Q: What does PET-MAD-S 1.6 (machine-learned potential) give for WMo$_{2}$N$_{3}$ in P-6m2, no. 187?
A: The polycrystalline shear modulus in the Voigt-Reuss-Hill approximation is 109.5 GPa, the Young's modulus (Voigt–Reuss–Hill average) is 292.5 GPa, the stiffness matrix element C11 is 467.4 GPa, the stiffness matrix element C12 is 189.7 GPa, the stiffness matrix element C13 is 199.0 GPa and the stiffness matrix element C33 is 568.9 GPa.

Q: What does PET-OMat-S (machine-learned potential) give for Hf4ZrC5 in R-3m?
A: The polycrystalline shear modulus in the Voigt-Reuss-Hill approximation is 165.6 GPa, the Young's modulus (Voigt–Reuss–Hill average) is 401.1 GPa, the stiffness matrix element C11 is 447.1 GPa, the stiffness matrix element C12 is 118.1 GPa, the stiffness matrix element C13 is 128.8 GPa and the stiffness matrix element C33 is 435.4 GPa.